DFT results

Within r2SCAN with HSE06's shift, amorphous B55N35H10 at 2.595 g/cm³ (remark: a learned potential made the glass; this method failed a lab check: refractive index) is found to have a n (λ = 633 nm) of 2.575.
a-Co72Fe15B13 was studied in r2SCAN meta-GGA (remark: a learned potential made the glass), where its mass density (ρ) equals 8.354 g/cm3, its average coordination number equals 12.3, its average nearest-neighbor bond length equals 2.451 Å and its energy of formation equals 0.0462 eV atom⁻¹.
Within r2SCAN with HSE06's shift, melt-quenched amorphous S49Sb26Se13Ge12 (remark: a learned potential made the glass) is found to have a n (λ = 1550 nm) of 2.577.
amorphous La50Sc50 oxynitride with 5% N was studied in r2SCAN meta-GGA (remark: a learned potential made the glass), where its DC dielectric constant equals 23.3.
Within r2SCAN meta-GGA, amorphous Hf50Lu39Si11 oxynitride with 50% N (remark: a learned potential made the glass) is found to have a DC dielectric constant of 18.9.
Within r2SCAN+rVV10, melt-quenched amorphous Te50Si35Se15 (remark: a learned potential made the glass) is found to have a mass density (ρ) of 4.065 g/cm3, a modulus of elasticity of 15.5 GPa, an average coordination number of 2.71, an average nearest-neighbor bond length of 2.478 Å and an energy of formation of -0.0679 eV atom⁻¹.
melt-quenched amorphous Si0.57B0.43O0.65N0.76 was studied in r2SCAN+rVV10 (remark: a learned potential made the glass), where its mass density (ρ) equals 2.467 g/cm3, its modulus of elasticity equals 137 GPa, its ⟨CN_cation⟩ equals 3.55, its average nearest-neighbor bond length equals 1.600 Å and its energy of formation equals -1.73 eV atom⁻¹.
Within r2SCAN meta-GGA, a-Co73B22Hf5 (remark: a learned potential made the glass) is found to have a mass density (ρ) of 8.932 g/cm3, an average coordination number of 12.0, an average nearest-neighbor bond length of 2.420 Å and an energy of formation of -0.0280 eV atom⁻¹.
amorphous Si76Y24 oxynitride with 25% N was studied in r2SCAN with HSE06's shift (remark: a learned potential made the glass), where its calculated optical band gap (Tauc) equals 5.07 eV and its n (λ = 633 nm) equals 1.751.
melt-quenched amorphous Bi2O3-TiO2-Nb2O5 (molar ratio 37.4:47.3:15.3) was studied in r2SCAN+rVV10 (remark: a learned potential made the glass), where its mass density (ρ) equals 6.686 g/cm3, its modulus of elasticity equals 71.6 GPa, its ⟨CN_cation⟩ equals 5.65, its average nearest-neighbor bond length equals 2.134 Å and its energy of formation equals -2.37 eV atom⁻¹.
melt-quenched amorphous Ta2O5-Bi2O3 (molar ratio 55:45) was studied in r2SCAN+rVV10 (remark: a learned potential made the glass), where its mass density (ρ) equals 8.258 g/cm3, its modulus of elasticity equals 72.3 GPa, its ⟨CN_cation⟩ equals 5.67, its average nearest-neighbor bond length equals 2.129 Å and its energy of formation equals -2.44 eV atom⁻¹.
melt-quenched amorphous Te47S30Ge23 was studied in r2SCAN with HSE06's shift (remark: a learned potential made the glass), where its n (λ = 1550 nm) equals 3.385.
Within a learned potential, melt-quenched amorphous S51Ge25As24 is found to have a mass density (ρ) of 3.197 g/cm3, an atomic number density ρ_0 of 36.68 atoms/nm³ and an average coordination number of 2.73.
Within r2SCAN+D3, melt-quenched amorphous S61As20Ge19 (remark: a learned potential made the glass) is found to have a ΔE_f of -0.188 eV atom⁻¹.
Within r2SCAN with HSE06's shift, amorphous Hf43Si39Al18 oxide (remark: a learned potential made the glass) is found to have a calculated optical band gap (Tauc) of 6.09 eV and a n (λ = 633 nm) of 1.773.
Within r2SCAN meta-GGA, amorphous Ta50B20Si17Mo13 (remark: a learned potential made the glass) is found to have a mass density (ρ) of 12.37 g/cm3, an average coordination number of 11.5, an average nearest-neighbor bond length of 2.754 Å and an energy of formation of -0.226 eV atom⁻¹.
Within r2SCAN meta-GGA, a-Ni43Co30B17Fe10 (remark: a learned potential made the glass) is found to have a mass density (ρ) of 8.296 g/cm3, an average coordination number of 11.9, an average nearest-neighbor bond length of 2.408 Å and an energy of formation of 0.0112 eV atom⁻¹.
Within a learned potential, amorphous Mg57Al35Ta8 oxide is found to have a mass density (ρ) of 3.646 g/cm3, an atomic number density ρ_0 of 86.12 atoms/nm³ and a ⟨CN_cation⟩ of 4.789.
melt-quenched amorphous PbO-doped TeO2 (19 mol% PbO) was studied in r2SCAN+rVV10 (remark: a learned potential made the glass), where its mass density (ρ) equals 6.098 g/cm3, its modulus of elasticity equals 37.4 GPa, its ⟨CN_cation⟩ equals 4.43, its average nearest-neighbor bond length equals 2.130 Å and its energy of formation equals -1.14 eV atom⁻¹.
Within r2SCAN+rVV10, melt-quenched amorphous Se62S23P15 (remark: a learned potential made the glass) is found to have a mass density (ρ) of 3.467 g/cm3, a modulus of elasticity of 12.3 GPa, an average coordination number of 2.16, an average nearest-neighbor bond length of 2.264 Å and an energy of formation of 0.0358 eV atom⁻¹.
Within r2SCAN with HSE06's shift, melt-quenched amorphous S30Te28Ge27As15 (remark: a learned potential made the glass; this method failed a lab check: Tauc gap, between like materials) is found to have a calculated optical band gap (Tauc) of 0.805 eV.
melt-quenched amorphous Te40Se35Ge25 was studied in r2SCAN+rVV10 (remark: a learned potential made the glass), where its mass density (ρ) equals 4.871 g/cm3, its modulus of elasticity equals 17.5 GPa, its average coordination number equals 2.53, its average nearest-neighbor bond length equals 2.530 Å and its energy of formation equals -0.0665 eV atom⁻¹.
Within r2SCAN with HSE06's shift, amorphous Si50La35B15 oxynitride with 8% N (remark: a learned potential made the glass) is found to have a n (λ = 633 nm) of 1.768.
melt-quenched amorphous SiO2-doped Nb2O5 (11.3 mol% SiO2) was studied in r2SCAN with HSE06's shift (remark: a learned potential made the glass), where its calculated optical band gap (Tauc) equals 4.16 eV.